With hybrid DFT (HSE06), we obtain for HfTeO5 in C2/c, monoclinic a calculated smallest direct band-gap energy E_g,dir of 4.07 eV and a calculated E_gap with SO coupling of 3.90 eV.

Calculations on Na3VO4 in Pmn21, orthorhombic with hybrid DFT (HSE06) yield a calculated smallest direct band-gap energy E_g,dir of 5.82 eV.